According to r²SCAN+rVV10 with HSE06 band edges, Fm-3m Pd(100) on P63mc GaN(10-10) (remark: this method failed a lab check: a barrier's change between two metals on one substrate) has an electron barrier of 1.72 eV and a hole barrier of 1.48 eV. In experiments on Pd on GaN, the Schottky barrier for electrons is 0.91 eV (chemically cleaned, air-exposed surface, I-V) and the Schottky barrier for holes is 1.5 eV (p-type, chemically cleaned, air-exposed, SXPS).
According to r²SCAN+rVV10 with HSE06 band edges, monolayer GeS on W(110) (remark: the sheet didn't stay whole; this method failed a lab check: a barrier's change between two contacts, against spectra) has an electron barrier of 1.02 eV and a hole barrier of 1.38 eV.
At the r²SCAN+rVV10 with HSE06 band edges level, Pm3̄m PdCu₃ (100) on top of R3̄m CuAlO₂ (011̄2) (remark: this method failed a lab check: a barrier's change between two metals on one substrate) shows an electron barrier of 1.71 eV and a hole barrier of 1.79 eV.
According to r²SCAN+rVV10 with HSE06 band edges, Fm3̄m Ag (100) on top of Pa3̄ PtP₂ (100) (remark: this method failed a lab check: a barrier's change between two metals on one substrate) has an electron barrier of 1.07 eV and a hole barrier of 0.689 eV.
According to r²SCAN+rVV10 with HSE06 band edges, a V (110) coating on Sr-ended SrHfO₃ (101) has an electron barrier of 1.38 eV.
According to r²SCAN+rVV10 with HSE06 band edges, I4/mmm Mn₂Au (001) on top of Pmn2₁ Ag₃PS₄ (110) (remark: this method failed a lab check: a barrier's change between two metals on one substrate) has an electron barrier of 0.857 eV and a hole barrier of 1.44 eV.
According to r²SCAN+rVV10 with HSE06 band edges, Fm3̄m Au (110) on top of Pnma Ca₃AsN (100) (remark: this method failed a lab check: a barrier's change between two metals on one substrate) has an electron barrier of 1.36 eV and a hole barrier of 0.274 eV.
At the r²SCAN+rVV10 with HSE06 band edges level, Fm3̄m Ag (110) on top of P2₁/m ZrS₃ (001) (remark: this method failed a lab check: a barrier's change between two metals on one substrate) shows an electron barrier of 0.209 eV and a hole barrier of 1.76 eV.